Computed values

C16H15N3 [#2] was studied in r²SCAN+rVV10, where its distance to the next valence band equals 0.17 eV. Within r2SCAN, Ca2SiO3Cl2 [I4/m] is found to have a distance to the next valence band of 0.07 eV.